First-principles data

formula & space group & case & theory & remark & surface energy per unit area [J m⁻²] \\
\hline
pyrite PtN$_{2}$(001) surface & - & film thickness 7.2 Å & r²SCAN & - & -0.67 \\
imiterite (Ag$_{2}$HgS$_{2}$) & - & (010) facet, film thickness 3.9 Å & r²SCAN & - & 0.54 \\
YMoN3 & P21/m & (110) surface, 6.0 Å film & GGA-PBEsol & - & 0.92 \\
AuTlS2 & P4/mbm & (100) surface, 7.4 Å film & vdW-DF3-opt2 & - & 0.28 \\
Hf2NiGe2 & C2/m & (010) surface, 7.8 Å film & r²SCAN & - & 2.19 \\
LaIrAs$_{2}$(11-20) surface & #166 & film thickness 6.1 Å & optB88-vdW & doubtful: it includes the strain energy of another functional's geometry & 1.27 \\
Co4PdNi & Amm2 & (110) surface, 5.4 Å film & HSE & doubtful: it includes the strain energy of another functional's geometry & 1.36 \\
Cd$_{2}$ZnS$_{2}$Te(010) surface & #8 & film thickness 8.3 Å & r²SCAN & - & 0.32 \\
ScAu2Al & Fm-3m & (110) surface, 9.2 Å film & r²SCAN+D3(BJ) & - & 1.52 \\
BaRhTeO$_{6}$(11-20) surface & #149 & film thickness 5.2 Å & MACE-MPA-0 (machine-learned potential) & - & 0.87 \\
Zr$_{4}$Sn$_{2}$CN(11-20) surface & #164 & film thickness 8.3 Å & r²SCAN & - & 1.73 \\
ordered Al$_{0.5}$Ga$_{0.5}$N(11-20) surface & #156 & film thickness 7.9 Å & rSCAN & doubtful: it includes the strain energy of another functional's geometry & 2.22 \\
Rb$_{2}$PtH$_{6}$(110) surface & #225 & film thickness 6.0 Å & PET-MAD-S 1.6 (machine-learned potential) & - & 0.21 \\
Ag$_{2}$In$_{3}$(110) surface & #12 & film thickness 9.0 Å & HSE & doubtful: it includes the strain energy of another functional's geometry & 0.47 \\
AgNbSe3 & Cmcm & (100) surface, 5.2 Å film & GGA-PBEsol & - & 0.97 \\
FeCo$_{2}$(001) surface & #12 & film thickness 4.0 Å & HISS & doubtful: it includes the strain energy of another functional's geometry & 2.27 \\
GaAl4AsSb4 & Imm2 & (100) surface, 8.6 Å film & PET-OMat-S (machine-learned potential) & - & 0.52 \\
Zr$_{2}$MoRh(110) surface & #225 & film thickness 6.9 Å & GGA-PBEsol & - & 2.31 \\
ScAu$_{5}$(10-10) surface & #189 & film thickness 8.6 Å & WC & doubtful: it includes the strain energy of another functional's geometry & 1.46 \\
CaCu$_{8}$As$_{4}$(101) surface & #87 & film thickness 10.7 Å & r²SCAN & - & 1.03 \\
CoAu$_{5}$(101) surface & #123 & film thickness 11.1 Å & HSE12s & doubtful: it includes the strain energy of another functional's geometry & 1.25 \\
Y$_{3}$Rh(100) surface & #62 & film thickness 7.1 Å & r²SCAN & - & 1.25 \\
Cu2InSn & Pmmn & (100) surface, 4.1 Å film & GGA-PBEsol & - & 0.99 \\
InCrO$_{3}$(10-11) surface & #148 & film thickness 8.6 Å & HSE & - & 1.95 \\
V$_{3}$W$_{3}$Cr$_{2}$(010) surface & #71 & film thickness 4.3 Å & r²SCAN & - & 3.25 \\
Sc$_{2}$PBi(11-20) surface & #166 & film thickness 9.5 Å & PET-OMAD-S (machine-learned potential) & - & 1.24 \\
Na$_{2}$Li$_{2}$CaBi$_{2}$(11-20) surface & #166 & film thickness 12.3 Å & PET-OMat-S (machine-learned potential) & - & 0.41 \\
Pt$_{7}$Cu$_{4}$(010) surface & #2 & film thickness 9.2 Å & HSE & doubtful: it includes the strain energy of another functional's geometry & 1.91 \\
SrSn4 & Cmcm & (110) surface, 4.6 Å film & PET-MAD-S 1.6 (machine-learned potential) & - & 0.48 \\
MgCdSe2 & Cm & (010) surface, 8.5 Å film & PET-OMat-S+D3(BJ) (machine-learned potential) & - & 0.54 \\
MnPd4 & I4/m & (110) surface, 12.9 Å film & r²SCAN & not the ground state & 1.86 \\
MgY2Au & P4/mmm & (110) surface, 5.2 Å film & HISS+SOC & doubtful: it includes the strain energy of another functional's geometry & 1.09 \\